{"formula": "Zr2PbC", "sg": "P63/mmc", "xc": "PBEsol", "temperature coefficient of resistivity (TCR) due to electron-phonon scattering at 300 K [% per K]": 0.38}
{"formula": "Cu2GeTe3", "sg": "Imm2", "xc": "PBEsol", "temperature coefficient of resistivity (TCR) due to electron-phonon scattering at 300 K [% per K]": 0.35}
{"formula": "Al4NiYGe2", "sg": "No. 166", "xc": "PBEsol", "temperature coefficient of resistivity (TCR) due to electron-phonon scattering at 300 K [% per K]": 0.40, "weight resistivity due to phonon scattering (T = 300 K) [μΩ cm g/cm³]": 69.9}
{"formula": "HfTaAlC", "sg": "P-6m2", "xc": "PBEsol", "temperature coefficient of resistivity (TCR) due to electron-phonon scattering at 300 K [% per K]": 0.39}
{"formula": "Hg2Ni3S2", "sg": "No. 166", "xc": "PBEsol", "temperature coefficient of resistivity (TCR) due to electron-phonon scattering at 300 K [% per K]": 0.37}
{"formula": "CeB2", "sg": "No. 191", "xc": "PBEsol", "temperature coefficient of resistivity (TCR) due to electron-phonon scattering at 300 K [% per K]": 0.39}
{"formula": "rocksalt lutetium monosulfide", "sg": "No. 225", "xc": "PBEsol", "temperature coefficient of resistivity (TCR) due to electron-phonon scattering at 300 K [% per K]": 0.35}
{"formula": "Ba2Sb", "sg": "I4/mmm", "xc": "PBEsol", "temperature coefficient of resistivity (TCR) due to electron-phonon scattering at 300 K [% per K]": 0.34}